Computed values

According to RPA@r2SCAN, GaBN₂ (space group P4̄m2) (remark: doubtful: the cell and its end members may not have kept one structure) has a formation energy referenced to the F4̄3m phases of GaN and BN of 359.3 meV per atom.